Computed values

* 4H-carborundum, Co_C defect, 4H polytype, quasi-cubic (k) C site, charge +1, Co relaxed off the site, like an interstitial beside a vacancy, no free-carrier scattering, averaged over directions: r2SCAN + T-matrix and Boltzmann transport (remark: this method missed its lab check on dopants that give free carriers; the defect's scattering is probably a little low) defect concentration for a 10% reduction in lattice thermal conductivity at 300 K 2.1e+18 per cm³, defect concentration for a 50% reduction in lattice thermal conductivity at 300 K 3.2e+19 per cm³